Simulation summary

MnGa$_{2}$Al$_{6}$ [P-62c, #190] was studied in HISS (remark: doubtful: it includes the strain energy of another functional's geometry), where its E − E(P-62m order, 0% unlike pairs) equals 112.6 meV atom⁻¹.